formula & space group & case & functional & remark & result \\
\hline
Hf3 O8 Sr2 & C2/m & P = 1.5 GPa & HISS+SOC & - & theoretical band-gap energy 6.8 eV \\
La1 P1 Ru1 & P6_3/mmc & - & r2SCAN meta-GGA & doubtful: the average over energy may be far from the value at the Fermi level itself, and can even change the other way & DOS within ~0.2 eV of EF 0.872 states/eV per atom \\